Computed values

crystal; space group; theory; result; experiment
La4PaNb10Al20; I4/m; r2SCAN; "crystal density 5.57 g/cc; decomposition energy (negative if stable) 59 meV/atom; E_coh 4.91 eV/atom; N(E_F) 0.61 per eV per atom"; -
Ba5PS3; P2/m; HSE06; calculated band-gap energy 0.22 eV; -
NaAlSiO4; I-4; r2SCAN; formation energy per atom -2.96 eV/atom; NaAlSiO4 (nepheline, P63): formation enthalpy -497 kcal/mol, or -3.079 eV/atom (298 K)
NiPtO2; R-3m; r2SCAN; volume per atom 10.6 Å^3/atom; -